DFT results

CdSnAs [R-3m], pair: Cd Sn by PET-MAD, in a cluster expansion on structures that the potential relaxed and DFT didn't -> share of antisites at 1000 K by a learned potential's cluster expansion 0.1 %, ordering energy by a learned potential's cluster expansion 185 meV per atom